{"compound": "4H-SiC (P63mc) with As on 2.78% of the C sites (1.3×10²¹ cm⁻³)", "system": "periodic array of neutral dopants, site beside 4 Si (hexagonal), at the undoped r2SCAN lattice, site symmetry 3m, no spin-orbit coupling", "method": "LAK on r²SCAN geometries", "remark": "the same calculation in HSE06 missed its lab check; another form is close in energy, and other methods may prefer it", "optical effective mass along c (undoped host with as many electrons in rigid bands) [m_e]": 0.707, "optical effective mass perpendicular to c (undoped host with as many electrons in rigid bands) [m_e]": 0.387}
{"compound": "reaction MoO(OH)* + H* → MoO* + H2O* on Mo/Si-terminated tetragonal MoSi2(110)", "method": "RPBE//rev-vdW-DF2", "remark": "the saddle is only one stage's, and another may be higher; DFT didn't follow the whole path", "activation barrier from the separately adsorbed reactants [eV]": 1.67}
{"compound": "quartz (SiO2)", "space_group": "P3_221, no. 154", "system": "As-for-Si substitution paired with a C-for-Si substitution, charge 0, spin 1/2, about C1 symmetry, nucleus: O with 1 C at 1.38 Å and 1 As at 1.90 Å, 1.9 Å from the atom with the most spin", "method": "hybrid DFT (HSE06)", "remark": "this charge is never the stable one", "net p spin on the atom (in its PAW sphere) [electrons]": 0.237}
{"compound": "SiCl3CH3/HfSi(210) (Si termination, lattice parameters b < c < a)", "method": "optB88-vdW//rev-vdW-DF2", "remark": "the same calculation in rev-vdW-DF2 missed its lab check", "adsorption energy (negative if bound) [eV]": -0.80, "formation energy (against CH4(g), SiH4(g), HCl(g) and H2(g)) [eV]": -3.26}
{"compound": "gas-phase dissociative ionization e⁻ + ZrCl4(NMe3) → ZrCl3(NMe3)⁺ + Cl + 2 e⁻", "method": "B2GP-PLYP-D3(BJ)//ωB97X-D3(BJ)", "remark": "not checked against measurements", "thermochemical threshold energy at 0 K [eV]": 10.43}
{"compound": "antiparallel MoSe2-on-WSe2 heterobilayer with AbA CbC stacking", "system": "site letters run upward, anions uppercase, layers constrained to equal in-plane lattice constants, doped between two symmetric gate electrodes, Fermi statistics at 300 K, nuclei fixed", "method": "rev-vdW-DF2", "remark": "not checked against measurements; rough if the carriers fill a light pocket", "Fermi level minus the valence band maximum with 3×10¹³ holes per cm² [meV]": -27, "Fermi level minus the valence band maximum with 1×10¹³ holes per cm² [meV]": 18, "Fermi level minus the valence band maximum with 0.3×10¹³ holes per cm² [meV]": 55, "Fermi level minus the conduction band minimum with 0.3×10¹³ electrons per cm² [meV]": -74, "Fermi level minus the conduction band minimum with 1×10¹³ electrons per cm² [meV]": -41, "Fermi level minus the conduction band minimum with 3×10¹³ electrons per cm² [meV]": -6}
{"compound": "pristine Cu2O(111) surface", "system": "reaction Cu* + BF3(g) → [1 B in Cu's place, with 2 F adsorbed]* + CuF(g) at a top Cu atom (originally bonded to 1 O), in-plane supercell area: 1.24 nm2", "method": "HSE06-D3(BJ)//r²SCAN+rVV10", "remark": "not checked against measurements; a state may be metastable; another spin state is close in energy; its electronic state is in doubt; the new atom lies far from the old one's site", "reaction energy of the conversion [eV]": 3.00}
{"compound": "amorphous InGaZnO4 (cooled at 270 K/ps)", "system": "O vacancy holding one H (charge 0; as H on metal; the missing O was bonded to 2 In and 1 Ga; nearest metals Ga at 1.7 Å, In at 2.3 Å, In at 3.3 Å, Ga at 3.5 Å and Zn at 3.7 Å)", "method": "LAK on r²SCAN geometries", "remark": "not checked against measurements; a learned potential made the glass; this form is never the stable one in HSE06", "standard deviation of the whole ESR pattern from In, Ga and H hyperfine splittings [mT]": 757.4, "standard deviation of the whole ESR pattern from In, Ga and H hyperfine splittings (without the nucleus that adds most) [mT]": 8.7, "participation ratio of the spin (as a share of a cell of about 170 atoms)": 0.024}
{"compound": "the reaction COH* → OH* + C* on Mo/N-terminated β-Mo2N(001)", "method": "r²SCAN+rVV10//rev-vdW-DF2", "remark": "not checked against measurements", "reaction energy (each species adsorbed separately) [eV]": -1.50}
{"compound": "Zr(NEtMe)4 adsorbed on bare Pt(111)", "system": "coverage 0.60 per nm², intact", "method": "vdW-DF2", "remark": "the same calculation in r2SCAN+rVV10 missed its lab check", "adsorption energy (negative if bound) [eV]": -2.49}
{"compound": "dimerized Si(100) (2×1) fully covered by OH/H pairs, one per dimer, with the OH groups in line along one side of the row", "system": "C atom (bonded to 3 H and Al; one of 2 alike) of intact adsorbed AlHMe2, 0.85 nm⁻² coverage", "method": "r²SCAN ΔSCF on r²SCAN+rVV10 geometries", "remark": "its lab check passed, but had no case like this", "core-level C 1s binding energy (from the vacuum level of the adsorbate-free surface, calibrated to one measured line) [eV]": 287.32}
{"compound": "Al(CH2)(CH3)Cl + H2O abstraction channel of the gas-phase Al(CH3)2Cl + OH reaction", "method": "transition-state theory with Eckart tunneling on ωB97M-V//ωB97X-D3(BJ)", "remark": "in ωB97M-V at 300 °C it's limited by collisions, so only an upper bound; overstated, as the saddle lies below the reactants; the pair may be trapped as a complex", "log10 of the reaction probability per collision (100 °C, high-pressure limit)": 0.0, "log10 of the reaction probability per collision (200 °C, high-pressure limit)": 0.0, "log10 of the reaction probability per collision (300 °C, high-pressure limit)": 0.0, "log10 of the reaction probability per collision (400 °C, high-pressure limit)": 0.0}
{"compound": "gas-phase reaction Rh(C2H4)2Cp → Rh(C2H4)2 + Cp", "method": "PBE0-D3(BJ)", "remark": "not checked against measurements", "reaction enthalpy at 298 K [kJ/mol]": 330.2, "reaction entropy at 298 K and 1 bar [J/(mol K)]": 197}
{"compound": "the gas-phase dissociation Te(vinyl)Cl → TeCl + C2H3", "method": "PBE0-D3(BJ)//ωB97X-D3(BJ)", "remark": "not checked against measurements", "bond dissociation energy at 0 K [eV]": 2.60}
{"compound": "Ru", "space_group": "P63/mmc", "system": "cleavage through a sheet of Cu on Ru sites in the (0001) plane, 3.95 Cu per nm² or 1 per 4 primitive cells of the plane, neutral cell, cut between atomic planes 2.13 Å apart", "method": "DFT (r2SCAN)", "remark": "this method missed its lab check", "change in the relaxed work of separation per Cu atom (its segregation energy from the crystal to the new surface, negative if it embrittles) [eV]": -0.99, "relative change in the relaxed work of separation (from the pure crystal's) [%]": -10.9}
{"compound": "OH adsorbed on W(110)", "method": "optB88-vdW//rev-vdW-DF2", "remark": "the same calculation in rev-vdW-DF2 missed its lab check", "formation energy (against H2O(g) and H2(g)) [eV]": -1.34}
{"compound": "Σ3 (111)[1-10] symmetric tilt grain boundary in CsCl-type IrAl", "system": "pulled along its normal at 0 K with the lateral lattice held, 32-site bicrystal 4.2 Å across at its narrowest with boundaries 14 Å apart, 450 eV cutoff, strain counted from the clean bicrystal's length", "method": "DFT (r2SCAN)", "distance between the Al-Ir neighbours that the load stretches most (at 0% strain) [Å]": 2.97, "radius of the largest void, to the nearest nucleus (at 0% strain) [Å]": 2.1}
{"compound": "unpassivated clean InN(11-20) surface", "system": "reaction Zn (adatom) + In (top layer) → Zn (top layer) + In (adatom) (incorporation of an adatom), 1.40 nm² simulation cell", "method": "r²SCAN+rVV10", "Bader charge of the Zn atom (as an adatom) [e]": 0.34, "Bader charge of the Zn atom (in the top layer) [e]": 1.01}
{"compound": "polar orthorhombic (Pca21) Hf0.5Zr0.5O2 with La on 6.25% of the cation sites and compensating vacancies on 1.56% of the O sites", "system": "stress-free, one quasi-random Hf15Zr15La2O63 cell, uniform polarization reversal with oxygen crossing the cation planes, through Pbcm", "method": "HSE06 on r²SCAN+rVV10 geometries", "remark": "not checked against measurements", "switching barrier [meV per formula unit]": 164.3}
{"compound": "gaseous Al(vinyl)2", "system": "name: divinylaluminium", "method": "B2GP-PLYP-D3(BJ)//ωB97X-D3(BJ)", "remark": "not checked against measurements", "vertical ionization energy [eV]": 7.15, "adiabatic ionization energy [eV]": 6.22, "vertical electron affinity [eV]": 0.64, "adiabatic electron affinity [eV]": 1.04, "anion vertical detachment energy [eV]": 1.36}
{"compound": "Sc(MeCp)2 adsorbed on Sc/Si-terminated ScSi(010) (axes c < a < b)", "method": "rev-vdW-DF2", "net Bader charge on the adsorbate [e]": -0.53, "work function change on adsorption (one adsorbate per 1.6 nm²) [eV]": -0.19, "highest harmonic wavenumber of the adsorbate [cm-1]": 3141}
{"compound": "P–Pd pair (neutral atoms, isolated)", "system": "lowest-lying state found, central collision (b = 0), energy in the centre-of-mass frame", "method": "scalar-relativistic ωB97M-V", "remark": "not checked against measurements", "distance of closest approach (at 1 eV) [Å]": 1.693, "distance of closest approach (at 3 eV) [Å]": 1.609, "distance of closest approach (at 10 eV) [Å]": 1.443, "distance of closest approach (at 30 eV) [Å]": 1.240, "distance of closest approach (at 100 eV) [Å]": 1.000, "distance of closest approach (at 300 eV) [Å]": 0.783}
{"compound": "the gas-phase dissociation Co(CO)2(NO)(PH3) → Co(CO)2(PH3) + NO", "method": "PBE0-D3(BJ)//ωB97X-D3(BJ)", "remark": "not checked against measurements", "bond dissociation energy at 0 K [eV]": 1.96}
{"compound": "gas-phase dissociative electron attachment e⁻ + RhCp(CO)(SMe2) → RhCp(SMe2)⁻ + CO", "method": "ωB97M-V//ωB97X-D3(BJ)", "remark": "not checked against measurements; far from the other functionals", "thermochemical threshold energy at 0 K [eV]": 1.53}
{"compound": "HfO2 on SiO2 (both amorphous, model 2)", "system": "Si atom (bonded to 4 O at 1.60 to 1.62 Å; 4.4 Å into the amorphous SiO2 from the interface) in a stack", "method": "HSE06 ΔSCF", "remark": "atoms' shifts narrowly missed their lab check; one small model of the interface; the frozen core made Si's shifts 12% too large in test molecules", "core-level Si 2p binding-energy shift (relative to the mean line inside the amorphous SiO2) [eV]": -0.23}
{"compound": "CoAl", "space_group": "Pm-3m, no. 221", "system": "slip by 1/2[1-11] on the (110) plane, 3% out-of-plane tensile strain, with work against the resulting constant stress counted in the energy", "method": "LDA on r²SCAN geometries", "remark": "not checked against measurements", "unstable stacking fault energy (also relaxed sideways) [mJ/m²]": 1089}
{"compound": "heterobilayer with WS2 on top of polar CuInP2Se6", "system": "2×2-on-1×1 heterostructure, misfit strain in the polar layer, its Cu side in contact, its dipole directed toward WS2", "method": "HSE06 on r²SCAN+rVV10 geometries", "remark": "not checked against measurements", "valence band maximum relative to the vacuum above (at Γ in the supercell's folded zone) [eV]": -5.980, "share of the valence band maximum on layer 1 from the bottom [%]": 100, "share of the valence band maximum on layer 2 from the bottom [%]": 0.00, "conduction band minimum relative to the vacuum above (at K in the supercell's folded zone) [eV]": -3.799, "share of the conduction band minimum on layer 1 from the bottom [%]": 0.00, "share of the conduction band minimum on layer 2 from the bottom [%]": 100}
{"compound": "Al5W", "space_group": "P6_322, no. 182", "system": "off-stoichiometric, +0.2 at.% W", "method": "PBEsol + transition-state theory with r²SCAN vibrations", "remark": "the same calculation in r2SCAN missed its lab check on diffusion in compounds; a lower path may exist", "Arrhenius activation energy at 300 °C of the net-transport (not tracer) diffusivity of whole formula units (along c) [eV]": 3.16, "log10 of the net-transport (not tracer) diffusivity of whole formula units in cm²/s at 100 °C (along c)": -45.5, "log10 of the net-transport (not tracer) diffusivity of whole formula units in cm²/s at 300 °C (along c)": -30.6, "log10 of the net-transport (not tracer) diffusivity of whole formula units in cm²/s at 400 °C (along c)": -26.4}
{"compound": "Ni(CO)2 on Al/Ni-terminated NiAl(110) with 5.3 preadsorbed Al(CH3) per nm²", "system": "periodic surface cell of 0.94 square nanometres", "method": "r²SCAN+rVV10//rev-vdW-DF2", "remark": "the same calculation in rev-vdW-DF2 missed its lab check on clean surfaces", "formation energy (against Ni(s), CH4(g), H2O(g) and H2(g)) [eV]": 2.99, "change in adsorption energy from the clean surface (positive if weaker) [eV]": -0.58}
{"compound": "a-In–Ga–Zn–O with cation ratio In:Ga:Zn = 3:1:2", "system": "O atom (bonded to 2 In and 2 Zn; to 2 In and 1 Zn without the defect; 3.66 Å from the defect) at an O vacancy holding one H (charge +1; as H on metal; the missing O was bonded to 2 In and 2 Zn; nearest metals Zn at 1.8 Å, In at 2.1 Å, In at 2.5 Å, Zn at 2.6 Å and In at 3.1 Å)", "method": "HSE06 on r²SCAN geometries", "remark": "such values missed their lab check; a learned potential made the glass", "quadrupole coupling C_Q of ¹⁷O [MHz]": -3.29}
{"compound": "rutile TiO2 with 2 Ga for Ti and 1 O vacancy in 8 formula units", "system": "lowest arrangement found, (110) film at 0% biaxial strain, space group P1, the ideal rutile cell's axes a ≤ b", "method": "DFT-PBEsol", "remark": "the same calculation in PBEsol on the r2SCAN+rVV10 structure missed its lab check; for one orientation of the dopants", "optical permittivity along a": 5.97, "optical permittivity along b": 6.06, "optical permittivity along c": 6.95}
{"compound": "otherwise bare Si(001)-(2×1) with one P atom immediately beneath the site", "system": "reaction Cl* + H* → HCl(g) (recombinative desorption) at neighbouring atoms of two dimers in one row (Si-Cl and Si-H), 2.36 nm² simulation cell", "method": "HSE06-D3(BJ)//r²SCAN+rVV10", "remark": "r2SCAN+rVV10 missed its lab check on barriers; its electronic state is in doubt; no saddle was found", "activation barrier [eV]": 2.91}